Computed values

compound  case  functional  remark  reaction energy at infinite separation of the adsorbed species [eV]
reaction PhEt* → cyclo[C(CH2CH2)CHCHCHCHCH]* + H* on Ru(10-15)  PhEt: ethylbenzene  optB88-vdW//rev-vdW-DF2  not checked against measurements  -0.32